DFT results

an isolated Rh adatom on Rh(111) biaxially compressed by 3% was studied in PBEsol, where its adatom–Rh bond length (shortest) at the most stable site equals 2.46 Å, its z_ad − z_top(clean) at the lowest-energy site equals 1.97 Å, its Bader charge in the ground-state adsorption site equals 0.04 e, its size of the adatom's Hirshfeld spin moment at its lowest-energy binding site equals 0.00 μ_B and its energy cost of moving from the fcc to the hcp hollow equals 0.059 eV.